Computed values

Within DFT-r2SCAN, substitutional lanthanum on the hafnium site next to an oxygen vacancy in monoclinic HfO₂ (O sublattice position coordinated by 3 Hf atoms, mean separation 2.08 Å, total spin magnetization 0 μB (charge state +1), 1 μB (charge state 0)) (remark: such barriers missed their lab check, and real ones can be far lower) is found to have a Marcus-theory energy barrier to electron capture, initial charge +1 of 0.01 eV.